| Crystal | System | Theory | Remark | Initial-state contribution to the Ga 1s binding energy shift from the average over Ga atoms in the defect-free film [eV] | Change in the atom's initial-state Ga 1s binding energy on introducing the defect [eV] |
|---|---|---|---|---|---|
| amorphous InGaZnO4 | Ga atom (bonded to 4 O; 3.01 Å from the defect) at an O vacancy (charge 0; the missing O was bonded to 2 In and 2 Zn; nearest metals In at 1.7 Å, Zn at 1.8 Å, In at 2.4 Å, Ga at 3.0 Å and Zn at 3.5 Å) | DFT-r2SCAN | not checked against measurements; a learned potential made the glass; includes a lasting rearrangement of the glass; with the core hole its sign may differ | 0.14 | -0.05 |
| amorphous Ga2O3 | Ga atom (bonded to 5 O; 3.32 Å from the defect) at interstitial H (charge -1; as H on metal; nearest metals Ga at 1.5 Å, Ga at 3.0 Å, Ga at 3.1 Å, Ga at 3.1 Å and Ga at 3.2 Å) | DFT-r2SCAN | not checked against measurements; a learned potential made the glass; usually not the lowest form at this charge; without the cell's charged background, about 0.2 eV higher per unit of positive charge; with the core hole its sign may differ | -0.03 | -0.11 |
| amorphous In-Ga-Zn oxide (In:Ga:Zn = 1:3:2) | Ga atom (with a share of the trapped electrons; neighbours O at 1.84, 1.85 and 1.87 Å; nearest metal In at 2.70 Å; 1.59 Å from the defect) at an O vacancy (charge 0; the missing O was bonded to 2 In and 1 Ga; nearest metals Ga at 1.6 Å, In at 1.7 Å, In at 2.2 Å, Zn at 2.7 Å and Ga at 2.7 Å) | DFT-r2SCAN | not checked against measurements; a learned potential made the glass; with the core hole its sign may differ | -0.03 | 0.18 |